Crystal, Space group, Case, Theory, Remark, Work function [eV]
Ag₂Ca₃Mg, P4/mmm, "(101) face, 10.4 Å thick layer", DFT (PBEsol), -, 3.26
LaMg₅Y₂, I4/mmm, "(100) face, 13.2 Å thick layer", DFT (r2SCAN), -, 3.48
Cu₁₃Ni₂, P1̄, "(100) face, 8.1 Å thick layer", SOGGA, -, 4.60
NiRu₄, Immm, "(110) face, 8.6 Å thick layer", DFT (r2SCAN), -, 5.05
HfZr4CN4, Imm2, "(010) surface, 9.1 Å film", DFT (PBEsol), -, 2.41
Au₂GaSb, I4̄2d, "(110) face, 8.0 Å thick layer", HISS, "doubtful: the cells may differ in a second way, such as a distortion that only some of them made, so their differences needn't come from the stated change", 4.94
half-Heusler HfRhAs, F-43m, "(110) surface, 10.6 Å film", DFT (PBEsol), -, 4.10
AlNb₂Ru₃, P4/mmm, "(110) face, 6.6 Å thick layer", hybrid DFT (HSE06), -, 4.66